Calculated properties

Formula & System & Functional & Remark & Result \\
\hline
(10-13)/[1-210] symmetric tilt GB in hcp Ru & pulled along its normal at 0 K with the lateral lattice held, 44-site bicrystal 2.7 Å across at its narrowest with boundaries 13 Å apart, 450 eV cutoff, strain counted from the clean bicrystal's length, tension positive & RPBE & not fully relaxed & normal stress (at 12% strain) 21.5 GPa \\
perfect crystal of fluorite CoSi2 & pulled normal to (111) at 0 K with the lateral lattice held and no shear, in its smallest cell, which allows no slip, tension positive & DFT (r2SCAN) & - & normal stress (at 0% strain) 0.3 GPa; normal stress (at 3% strain) 9.1 GPa; normal stress (at 6% strain) 15.9 GPa; normal stress (at 9% strain) 19.4 GPa; normal stress (at 12% strain) 21.1 GPa; normal stress (at 15% strain) 24.8 GPa \\